The 193Ir Mössbauer spectrum of YTiIrO6 (C2/c) was studied in r²SCAN, where its QS(Ir) equals 2.14 mm/s, its iridium electric field gradient (Vzz) equals 13.6 ×10²¹ V/m² and its electric field gradient asymmetry η at the iridium nucleus equals 0.32. KReCl6 (F-43m) was studied in r²SCAN, where its magnon stiffness equals 474 meV Å² and its micromagnetic exchange constant equals 1.7 pJ/m. Ca on La's site next to Sr on La's site in rhombohedral LaAlO3 (R-3c) was studied in HSE06 (remark: the host may rearrange around Ca_La–Sr_La(0)), where its metastable transition level ε(1-/0) measured from the VBM equals 0.80 eV and its metastable transition level ε(1-/0) measured down from the CBM equals 4.67 eV. C incorporated on the O sublattice in Li3NbO4 (P2/c, #13) (4g site at (0.27, 0.39, 0.5), under growth conditions most favorable to the defect) was studied in r2SCAN with HSE06 band edges (remark: further charges may be stable), where its formation energy (charge +3, Fermi level at VBM) equals -4.47 eV and its formation energy (charge +1, Fermi level at VBM) equals 1.73 eV. Cu2FeGa (P4/mmm, #123) was studied in r2SCAN + SOC, where its orbital moment μL of Fe for spins parallel to the c axis equals 0.049 μ_B, its orbital moment μL of Ga for spins parallel to the c axis equals -0.005 μ_B, its orbital moment μL of Fe for spins parallel to the a axis equals 0.046 μ_B and its orbital moment μL of Ga for spins parallel to the a axis equals -0.001 μ_B. KVO2(SeO4)·3H2O (P21) was studied in r²SCAN, where its rms vibrational amplitude of H in the a direction at 298 K equals 0.183 angstrom, its rms displacement of H along the b axis at 298 K equals 0.195 angstrom, its rms thermal displacement of H atoms parallel to c at 298 K equals 0.189 angstrom, its rms vibrational amplitude of Se in the a direction at 298 K equals 0.083 angstrom, its rms displacement of Se along the b axis at 298 K equals 0.106 angstrom and its rms thermal displacement of Se atoms parallel to c at 298 K equals 0.108 angstrom. Within r2SCAN+U, Eu(SH)Br (P63mc, #186) is found to have a Curie temperature (Tc) of 1.2 K, a T_ord (mean field) of 1.5 K, a Weiss constant θ of 1.5 K, a total magnon bandwidth W_mag of 0.15 meV, a magnon stiffness of 0.55 meV Å² and a micromagnetic exchange constant of 0.02 pJ/m. Within r²SCAN, Ni4IrCu (C2/m, #12) is found to have an iridium electric field gradient (Vzz) of -1.83 ×10²¹ V/m², an electric field gradient asymmetry η at the iridium nucleus of 0.67, a magnitude of the Ir quadrupole coupling constant of 36.2 MHz, a frequency of the uppermost Ir NQR line of 19.4 MHz and an electric field gradient asymmetry η at the copper nucleus of 0.06.